First-principles data

r2SCAN+D3(BJ) gives SrCa3S4 (strontium calcium sulfide) in P4/mmm, No. 123 (-0.75% uniaxial strain along [110]) (remark: without LO-TO splitting) a highest phonon wavenumber at q = 0 (without LO–TO splitting) of 295 cm-1.
MACE-MPA-0 (machine-learned potential) predicts that YScSb2O8 in I-4m2, No. 119 has an enthalpy of formation of -2.3 eV/atom.
hybrid DFT (HSE06) gives MgCdO2 in R-3m (+0.8% biaxial strain in the (0001) plane) a calculated band gap of 2.8 eV.
DFT (LDA) gives Nb3MoS8 (niobium molybdenum sulfide) in R3m, No. 160 a volume of 18 A^3/atom.